unsaturated bond on a Ge atom bonded to three O atoms, close to the interface of GeO2 on Ge(001), 3.7 Å into the amorphous GeO2 from interface 2, total charge 0, reaction: Ge• + H2O → Ge-OH + H by r2SCAN (remark: one path at one site in one model; the released atom ends up bonded, not free; not checked against measurements) → transition-state energy relative to the isolated neutral dangling bond and gas-phase H2O 1.29 eV, formation energy of the final state from the neutral dangling bond and gas-phase H2O -0.28 eV
Ge dangling bond backed by two Si and one Ge near the interface of SiO2 on relaxed Si0.75Ge0.25(001), 1.4 Å into the Si0.75Ge0.25 from interface 1, total charge 0, reaction: Ge• + H2O → Ge-OH + H by HSE06 (remark: one path at one site in one model; the bonds that change differ from those named; the released atom ends up bonded, not free; more than one step, with one saddle converged; not checked against measurements) → transition-state energy relative to the isolated neutral dangling bond and gas-phase H2O 2.04 eV